We ran DFT-r2SCAN on tungsten(VI) oxide (Pbcn) (remark: without LO-TO splitting) and found that its maximum zone-center phonon frequency (no LO-TO splitting) is 1077 1/cm.

We ran DFT-HSE06 on OsIn3 (P42/mnm) (remark: without LO-TO splitting) and found that its maximum zone-center phonon frequency (no LO-TO splitting) is 234 1/cm.

We ran DFT-r2SCAN on Al4P2AsSb (Amm2) (under biaxial strain of -0.75% in the (001) plane) (remark: without LO-TO splitting) and found that its maximum zone-center phonon frequency (no LO-TO splitting) is 423 1/cm.

When Ta5W (Cmmm) is calculated with PET-OMat-S (machine-learned potential) (remark: without LO-TO splitting), the maximum zone-center phonon frequency (no LO-TO splitting) is 169 1/cm.

We ran DFT-r2SCAN on YPdP (P63/mmc) (under biaxial strain of +2% in the (0001) plane) (remark: without LO-TO splitting) and found that its maximum zone-center phonon frequency (no LO-TO splitting) is 280 1/cm.

We ran DFT-PBEsol on CSi3 (P-6m2) (under biaxial strain of +1.5% in the (0001) plane) (remark: without LO-TO splitting) and found that its maximum zone-center phonon frequency (no LO-TO splitting) is 741 1/cm.

When TiTa2Nb3 (P4/mmm) (+1.5% uniaxial strain parallel to [110]) is calculated with CHGNet 0.3.0 (machine-learned potential) (remark: without LO-TO splitting), the maximum zone-center phonon frequency (no LO-TO splitting) is 142 1/cm.

When Si5Ge3Sn2 (R3m) (under 1 GPa pressure) is calculated with DFT-PBEsol (remark: without LO-TO splitting), the maximum zone-center phonon frequency (no LO-TO splitting) is 473 1/cm.

When Cd2Cu (I4/mmm) is calculated with DFT-r2SCAN (remark: without LO-TO splitting), the maximum zone-center phonon frequency (no LO-TO splitting) is 159 1/cm.

When MoCo (P4/mmm) (same cell size and shape as MoIr) is calculated with MACE-MPA-0 (machine-learned potential) (remark: without LO-TO splitting), the maximum zone-center phonon frequency (no LO-TO splitting) is 132 1/cm.

We ran MACE-MPA-0 (machine-learned potential) on TiNi2Al (Fm-3m) (remark: without LO-TO splitting) and found that its maximum zone-center phonon frequency (no LO-TO splitting) is 289 1/cm.

We ran DFT-PBEsol on ScGaAl2N4 (P4mm) (remark: without LO-TO splitting) and found that its maximum zone-center phonon frequency (no LO-TO splitting) is 742 1/cm.

When Cu2In (C2/c) (+2.4% biaxial strain in (010), no Poisson relaxation) is calculated with DFT-PBEsol (remark: without LO-TO splitting), the maximum zone-center phonon frequency (no LO-TO splitting) is 187 1/cm.

We ran DFT-PBEsol on Hf2NiAu (P4mm) (remark: without LO-TO splitting) and found that its maximum zone-center phonon frequency (no LO-TO splitting) is 177 1/cm.

When Ca2IrRhN2 (Pmmm) is calculated with PET-OMat-S (machine-learned potential) (remark: without LO-TO splitting), the maximum zone-center phonon frequency (no LO-TO splitting) is 899 1/cm.

When Sn4SiGe5 (Imm2) (under biaxial strain of -3% in the (010) plane) is calculated with DFT-PBEsol (remark: without LO-TO splitting), the maximum zone-center phonon frequency (no LO-TO splitting) is 360 1/cm.